RuB(11-21) surface in P-6m2
functional: r2SCAN meta-GGA
surface energy: 2.84 J/m²

WHfO4(130) surface in Cmmm
functional: r2SCAN meta-GGA
surface energy: 1.42 J/m²